Computed values

rev-vdW-DF2 run on the reaction acac* + HCOOH* → Hacac* + HCOO* on Ir(100), Hacac: acetylacetone (enol), acac: acetylacetonate (remark: not checked against measurements) finished: ΔrE for separately adsorbed species = -0.68 eV